r2SCAN predicts that trigonal Mg<sub>2</sub>BaRb<sub>3</sub>H<sub>9</sub> (No. 164) has an energy of formation of -0.33 eV per atom. r2SCAN predicts that rhombohedral ThRb<sub>6</sub>F<sub>12</sub> (No. 148) has an energy of formation of -2.98 eV per atom. r2SCAN predicts that tetragonal Zn<sub>2</sub>SrAs<sub>2</sub> (No. 139) has an energy of formation of -0.74 eV per atom. r2SCAN predicts that orthorhombic MnCa<sub>5</sub>N<sub>5</sub> (No. 57) has an energy of formation of -1.03 eV per atom. Experiment gives SnNa (I41/acd) a formation enthalpy of -12 kcal/mol (298 K). r2SCAN predicts that tetragonal SnNa (No. 142) has an energy of formation of -0.26 eV per atom. r2SCAN predicts that tetragonal Rh<sub>4</sub>Ni (No. 87) has an energy of formation of 0.03 eV per atom. r2SCAN+U gives CeMn(PO4)2 (P-3m1) an energy of formation of -2.76 eV per atom. r2SCAN gives Mo12AlGe3 (Pmmm) an energy of formation of -0.19 eV per atom. r2SCAN predicts that orthorhombic BiPd<sub>4</sub>As<sub>3</sub> (No. 44) has an energy of formation of -0.31 eV per atom. r2SCAN+U predicts that monoclinic PaCoBiO<sub>5</sub> (No. 15) has an energy of formation of -2.35 eV per atom. In experiments on PCl5 (P4/n), the formation enthalpy is -106 kcal/mol (relative to white phosphorus). r2SCAN+rVV10 predicts that phase II phosphorus pentachloride has an energy of formation of -0.82 eV per atom. r2SCAN+rVV10 predicts that RbCaTmBr6 (P-31c) has an energy of formation of -2.17 eV per atom.